{"compound": "YPt2In", "space_group": "P21/m", "method": "PBEsol", "bulk modulus K [GPa]": 130}
{"compound": "K2PdSe2", "space_group": "Cmc21", "method": "HSE06", "bulk modulus K [GPa]": 29}
{"compound": "monoclinic ZrNb2Te6", "space_group": "C2/m", "method": "rVV10", "bulk modulus K [GPa]": 36}
{"compound": "In3BAs2Sb2", "space_group": "Cm", "method": "MACE-MPA-0+D3(BJ) (machine-learned potential)", "bulk modulus K [GPa]": 57}
{"compound": "trigonal ZrPtS3Te", "space_group": "P3m1", "method": "rVV10", "bulk modulus K [GPa]": 40}
{"compound": "W5MoNi2", "space_group": "P-4m2", "method": "PBEsol", "bulk modulus K [GPa]": 294}
{"compound": "NaGeP", "space_group": "P63mc", "method": "PBEsol", "bulk modulus K [GPa]": 43}
{"compound": "CaZrO3", "space_group": "R3c", "method": "rigid-ion Morse (force field)", "bulk modulus K [GPa]": 184, "experimental value": "CaZrO3 (Pnma): bulk modulus 154 GPa"}
{"compound": "monoclinic HfTiPt2Se8", "space_group": "C2", "method": "rVV10", "bulk modulus K [GPa]": 36}
{"compound": "orthorhombic Ti3AlO", "space_group": "Cmcm", "method": "SevenNet-0 (machine-learned potential)", "bulk modulus K [GPa]": 122}
{"compound": "rhombohedral TlAsTe2", "space_group": "R3m", "method": "PET-OMat-S (machine-learned potential)", "bulk modulus K [GPa]": 32}
{"compound": "tetragonal Fe6CoPd3Ni2", "space_group": "P4mm", "method": "PET-OMat-S (machine-learned potential)", "bulk modulus K [GPa]": 107}